{"formula": "tetragonal AgPt₃Y₂Ge₄", "sg": "P4̄m2", "case": "neutral point defect Pt(Y), 30 atoms per supercell, pure elements as reference", "xc": "HSE06", "remark": "doubtful: it includes the strain energy of another functional's geometry", "formation energy [eV]": 3.96}
{"formula": "B7P4AsSb2", "sg": "Cm", "case": "neutral B vacancy (site 3 of 7), 42-atom cell, from the pure elements", "xc": "MS1", "remark": "doubtful: it includes the strain energy of another functional's geometry", "formation energy [eV]": 2.51}
{"formula": "tetragonal GeTe₂ (germanium ditelluride)", "sg": "I4̄2d", "case": "(110) surface plane, film thickness 12.4 Å", "xc": "HSE12", "calculated smallest direct gap [eV]": 0.963}
{"formula": "trigonal Zn₈TiMg₃", "sg": "P3m1", "case": "point defect In(Mg) (next to 4 Mg and 12 Zn), 1-in-9 replacement", "xc": "MS1", "density of states within about 0.4 eV of the Fermi level [states/eV per atom]": 0.464}
{"formula": "Y2HfGa2", "sg": "P4/mbm", "case": "(100) surface, 7.3 Å film", "xc": "v2-sregTM", "work function [eV]": 3.07}
{"formula": "(110) tetragonal ordered PbS₀.₂₅Se₀.₅Te₀.₂₅ surface", "sg": "P4/mmm", "case": "film thickness 12.3 Å", "xc": "HSE06", "electron affinity [eV]": 3.30}
{"formula": "tetragonal Al₂Ru₅Ta₂Ti", "sg": "P4/mmm", "xc": "PBEsol", "elastic constant C33 [GPa]": 426.8, "elastic constant C44 [GPa]": 104.2, "Poisson's ratio (Hill average)": 0.284}
{"formula": "Sr2MgIn2", "sg": "P4/mbm", "case": "Zn substituting for In, 1 in 12", "xc": "PBEsol", "remark": "doubtful", "substitution energy [eV]": 0.59}
{"formula": "trigonal InSiTe₃", "sg": "P3̄1m", "xc": "HSE06+D3", "lattice constant a [Å]": 7.053, "lattice constant c [Å]": 7.292, "density [g/cm³]": 5.558, "mean distance to the nearest neighbour [Å]": 2.561, "mean spacing of the layers [Å]": 7.292}
{"formula": "orthorhombic ordered Sr₀.₅Ca₀.₅RuO₃", "sg": "Amm2", "case": "point defect P(O) (site 2 of 4), 1-in-18 replacement", "xc": "PBEsol", "substitution energy [eV]": 5.04}
{"formula": "Mg2InBi", "sg": "P4/mmm", "case": "As substituting for Bi, 1 in 8", "xc": "HSE06", "density of states within about 0.4 eV of the Fermi level [states/eV per atom]": 0.332}
{"formula": "(110) triclinic CaSbO₄ surface", "sg": "P1̄", "case": "film thickness 11.4 Å", "xc": "vdW-DF-cx", "electron affinity [eV]": 3.69}
{"formula": "tetragonal ZnPt₂ScLa", "sg": "I4̄m2", "xc": "rev-vdW-DF2", "remark": "doubtful: it includes the strain energy of another functional's geometry", "formation energy [eV per atom]": -1.00}
{"formula": "hexagonal ordered Sn₀.₅Ge₀.₂₅Si₀.₂₅", "sg": "P6₃mc", "case": "neutral point defect Vac(Sn) (next to 1 Ge and 3 Sn), 32 atoms per supercell", "xc": "PBEsol", "density of states within about 0.4 eV of the Fermi level [states/eV per atom]": 0.292}
{"formula": "cubic ordered Zr₀.₇₅Ti₀.₂₅NiGe", "sg": "P4̄3m", "xc": "r2SCAN+rVV10", "mean electron effective mass [electron masses]": 0.74}
{"formula": "(100) tetragonal Zn₅Zr₂Sc surface", "sg": "I4/mmm", "case": "film thickness 8.9 Å", "xc": "PBEsol", "work function [eV]": 4.01}
{"formula": "K2Ca2PAs", "sg": "P4mm", "case": "neutral H interstitial, 24-atom cell", "xc": "PBEsol", "net spin moment of the cell [μB]": 1, "largest spin moment on one atom [μB]": 0.212}
{"formula": "(100) orthorhombic NiCo₃ surface", "sg": "Pmmn", "case": "film thickness 11.9 Å", "xc": "optB88-vdW", "remark": "doubtful: it includes the strain energy of another functional's geometry", "surface energy [J/m²]": 2.62}
{"formula": "ZrGeO4", "sg": "P4/nbm", "xc": "SevenNet-l3i5 (machine-learned potential)", "formation energy [eV per atom]": -2.46}
{"formula": "Co2Si3", "sg": "P-3m1", "xc": "SevenNet-l3i5 (machine-learned potential)", "volume [Å³ per atom]": 12.0}
{"formula": "paraelectric antimony sulfide iodide", "case": "point defect Cd(Sb), 1-in-8 replacement", "xc": "rVV10", "substitution energy [eV]": 0.76}
{"formula": "monoclinic ordered SnGe₀.₅Si₁.₅N₄", "sg": "Cm", "xc": "DD-PBE0", "calculated widest gap near the Fermi level [eV]": 3.075, "calculated gap between filled and empty levels [eV]": 3.075}
{"formula": "orthorhombic In₈N₃As₅", "sg": "Pmm2", "case": "point defect Si(As) (site 1 of 3), 1-in-10 replacement", "xc": "PET-MAD-S 1.6 (machine-learned potential)", "substitution energy [eV]": 1.65}
{"formula": "(100) tetragonal Pd₂BaP₄ surface", "sg": "I4/mmm", "case": "film thickness 10.2 Å", "xc": "rVV10", "work function [eV]": 4.40}